Relaxed structures from a DFT study of the aqueous cleavage of the Ge-Ge bond of Ge(OH)3-GeH3 (a cluster model of germanium) by water (helped by H3PO4); 3 further explicit waters

They can include metastable forms and fragments. Learned potentials proposed many of the starting structures.

The reactants' complex (2 Ge, 17 H, 11 O and 1 P atoms, singlet), relaxed in B3LYP-D4 in a continuum of water:
31
pbc="F F F"
O 1.017 -0.819 1.517
Ge 0.092 0.706 1.717
O -1.505 0.093 2.336
O -0.281 1.39 0.079
Ge 1.293 2.317 3.089
O -2.286 0.242 -1.37
O 1.3 -1.136 -2.083
P 0.968 0.123 -2.976
O 1.167 1.388 -2.061
O -0.559 -0.04 -3.318
O 1.77 0.235 -4.213
O -0.193 -2.586 -0.129
O 3.078 -0.862 -0.245
O -2.687 -1.589 0.536
H 0.538 -1.502 0.967
H -2.096 0.811 2.616
H -1.089 1.006 -0.346
H 2.537 2.747 2.3
H 1.671 1.616 4.399
H 0.349 3.501 3.337
H -2.37 -1.024 1.285
H -3.079 0.75 -1.602
H 0.1 -2.137 -0.945
H 0.661 1.39 -1.177
H -1.218 0.012 -2.555
H -1.137 -2.343 -0.007
H 2.064 -1.014 -1.41
H 2.433 -0.756 0.501
H 3.545 -0.014 -0.308
H -2.58 -0.487 -0.764
H -3.503 -2.02 0.83

The products' complex (2 Ge, 17 H, 11 O and 1 P atoms, singlet), relaxed in B3LYP-D4 in a continuum of water:
31
pbc="F F F"
O 2.198 1.075 1.01
Ge 2.074 -0.68 1.07
O 0.963 -1.31 2.307
O 1.434 -1.379 -0.456
Ge 1.107 1.363 -3.103
O -0.583 -3.537 1.518
O -1.078 -0.777 -0.945
P -2.112 -0.62 0.229
O -1.34 0.006 1.46
O -3.271 0.18 -0.234
O -2.537 -2.036 0.736
O -0.296 2.307 0.908
O -2.174 2.661 -1.008
O 3.725 -1.207 1.404
H 1.326 1.524 0.896
H 0.092 -0.859 2.217
H 1.919 -1.079 -1.245
H 2.019 0.129 -2.965
H 1.744 2.339 -4.109
H 0.963 2.048 -1.738
H -0.194 -4.018 0.77
H 0.106 -2.893 1.796
H -0.402 2.977 1.601
H -0.944 0.933 1.297
H -0.272 0.922 -3.619
H -0.915 2.569 0.172
H -0.137 -1.054 -0.723
H -2.684 1.846 -0.797
H -1.775 -2.652 1.033
H -2.787 3.394 -0.841
H 3.831 -2.172 1.36

An intermediate (2 Ge, 17 H, 11 O and 1 P atoms, singlet), relaxed in B3LYP-D4 in a continuum of water:
31
pbc="F F F"
O -0.243 -1.92 -2.413
Ge -0.425 -1.341 -0.729
O 1.562 -0.968 -0.769
O -2.573 -1.557 -1.02
Ge -0.487 -2.64 1.333
O 2.901 2.623 0.953
O -0.818 0.427 -0.794
P -0.643 1.611 0.256
O -0.207 0.907 1.625
O 0.461 2.515 -0.246
O -1.989 2.231 0.496
O -3.875 0.302 0.309
O 2.345 0.076 1.543
O 2.005 1.242 -2.099
H -1.11 -2.117 -2.802
H 1.77 -0.18 -1.374
H -2.949 -2.423 -0.792
H 0.887 -2.536 2.002
H -1.605 -2.032 2.185
H -0.817 -4.08 0.917
H 2.015 2.661 0.508
H 2.75 0.972 1.384
H -3.103 -0.864 -0.507
H 1.424 1.787 -1.507
H 3.545 2.777 0.246
H 1.922 -0.693 0.123
H -4.632 0.647 -0.187
H 2.811 -0.332 2.288
H 0.734 0.579 1.662
H -3.235 1.063 0.381
H 1.581 1.265 -2.97

An intermediate (2 Ge, 17 H, 11 O and 1 P atoms, singlet), relaxed in B3LYP-D4 in a continuum of water:
31
pbc="F F F"
O 2.489 1.502 1.131
Ge 2.134 -0.207 0.879
O 0.821 -0.829 1.906
O 1.643 -0.513 -0.82
Ge 0.332 2.178 -2.949
O -0.291 -3.297 1.536
O -0.859 -1.142 -1.091
P -1.928 -0.147 -0.525
O -1.28 0.618 0.691
O -2.29 0.895 -1.629
O -3.136 -0.901 -0.077
O 0.143 2.779 0.466
O -2.755 -2.912 1.395
O 3.507 -1.206 1.354
H 1.695 2.055 0.924
H -0.008 -0.343 1.703
H 1.79 0.249 -1.424
H 0.763 2.798 -4.345
H 0.765 3.457 -2.08
H 1.71 1.399 -2.694
H 0.026 -3.668 0.696
H 0.19 -2.437 1.645
H -0.186 3.527 0.991
H -0.765 1.479 0.525
H -1.473 1.306 -2.143
H 0.264 3.119 -0.446
H 0.117 -0.883 -1.007
H -3.087 -2.724 2.291
H -2.935 -2.074 0.8
H -1.704 -3.065 1.457
H 4.309 -1.017 0.839

An intermediate (2 Ge, 17 H, 11 O and 1 P atoms, singlet), relaxed in B3LYP-D4 in a continuum of water:
31
pbc="F F F"
O 1.306 -2.88 -0.166
Ge 1.03 -1.044 -0.361
O -0.946 -1.742 -0.477
O 0.692 -1.581 -2.631
Ge 3.32 -0.268 -0.838
O 0.202 0.613 -0.892
O -0.437 3.454 3.002
P -0.697 2.512 1.892
O 0.479 2.501 0.845
O -0.889 1.012 2.343
O -2.025 2.907 1.139
O 0.744 -0.658 1.438
O -2.766 -0.663 1.137
O -2.447 1.302 -0.872
H 2.259 -3.056 -0.217
H -1.604 -1.329 0.158
H 1.037 -0.911 -3.244
H 3.76 0.749 0.236
H 4.319 -1.446 -0.843
H 3.371 0.424 -2.216
H 0.411 1.768 0.132
H 0.583 0.924 -1.728
H 1.176 -2.396 -2.843
H -2.241 2.318 0.336
H -1.511 0.989 -0.97
H -1.301 -1.601 -1.37
H -0.188 0.323 1.983
H -2.281 -0.058 1.738
H -3.265 -1.272 1.702
H 0.793 -1.463 1.977
H -2.883 0.572 -0.393

An intermediate (2 Ge, 17 H, 11 O and 1 P atoms, singlet), relaxed in B3LYP-D4 in a continuum of water:
31
pbc="F F F"
O 1.011 -1.115 -0.636
Ge -0.739 -0.621 -0.812
O -0.258 0.332 -2.376
O -1.733 -1.912 -1.615
Ge -1.828 1.138 0.478
O -3.578 -2.717 0.306
O 3.492 1.099 -2.484
P 2.751 1.899 -1.317
O 2.552 0.868 -0.14
O 1.37 2.222 -1.955
O 3.477 3.097 -0.848
O 0.057 -0.912 3.131
O 1.372 1.382 2.379
O -0.945 -2.076 0.931
H 1.114 -1.789 0.055
H -1.032 0.729 -2.808
H -1.853 -1.711 -2.557
H -3.102 1.494 -0.306
H -0.876 2.342 0.513
H -2.173 0.654 1.891
H -4.248 -2.038 0.476
H -3.148 -2.445 -0.535
H 4.387 0.791 -2.258
H 1.979 0.046 -0.355
H 0.71 1.435 -2.145
H 0.719 -1.47 3.567
H 0.546 -0.096 2.856
H 0.707 2.075 2.247
H 1.797 1.28 1.501
H -1.893 -2.315 1.032
H -0.634 -1.665 1.785

An intermediate (2 Ge, 17 H, 11 O and 1 P atoms, singlet), relaxed in B3LYP-D4 in a continuum of water:
31
pbc="F F F"
O 1.099 -0.312 0.848
Ge 0.094 -1.423 -0.174
O -1.502 -0.662 -0.534
O -0.772 -2.148 1.499
Ge 0.897 -3.533 -1.09
O 0.908 -0.439 -1.978
O -0.312 1.61 2.028
P -1.697 1.027 2.616
O -1.419 -0.366 3.152
O -2.65 0.899 1.334
O -2.284 2.038 3.536
O -0.474 3.266 -0.242
O 3.147 0.602 -0.826
O -0.949 1.459 -2.191
H 1.864 0.067 0.361
H -1.439 0.044 -1.22
H -0.228 -2.81 1.957
H 0.683 -4.626 -0.035
H 0.082 -3.795 -2.362
H 2.383 -3.322 -1.404
H 0.338 0.337 -2.223
H 1.797 -0.062 -1.769
H 0.263 0.902 1.606
H -1.041 -1.422 2.208
H -2.281 0.273 0.648
H -1.179 3.919 -0.112
H -0.458 2.741 0.589
H 3.342 1.549 -0.915
H 4.01 0.158 -0.822
H -0.819 2.191 -1.53
H -1.401 1.839 -2.958
